Calculated properties

* GaInO3 in R32: GGA-PBEsol calculated smallest direct gap 1.511 eV [experiment: GaInO3 (β-Ga2O3 type, C2/m): band gap = 3.3 eV (approximate)]
* Zn3S2Se in P3m1: r²SCAN calculated smallest direct gap 2.030 eV
* CdZnMg4O6 in Pm, -0.5% (001) biaxial strain: PBE0 calculated smallest direct gap 4.924 eV
* kieserite-type MgH2SeO5 in C2/c, ε_[010] = +3%, uniaxial: GLLB-SC calculated smallest direct gap 6.330 eV